Computed values

Compound & Space group & Case & Theory & Remark & ΔE$_{sub}$ [eV] \\
\hline
Al$_8$Se$_7$S & P3m1 & Te$_{\mathrm{Se}}$ center (site 4 of 7), 1 in 28 & PBE+D3(BJ) & - & 0.95 \\
ScInZr$_2$N$_4$ & R3m & Cd$_{\mathrm{In}}$ center, 1 in 4 & DFT (r2SCAN) & - & -0.07 \\
WMoSe$_3$Te & P3m1 & vanadium at the Mo position, 1 in 4 & SevenNet-0 (machine-learned potential) & doubtful: it includes the strain energy of another functional's geometry & 0.03 \\
NiSi$_2$ & Fm$\bar{3}$m & Co$_{\mathrm{Ni}}$ center, 1 in 16 & DFT (r2SCAN) & doubtful & -0.55 \\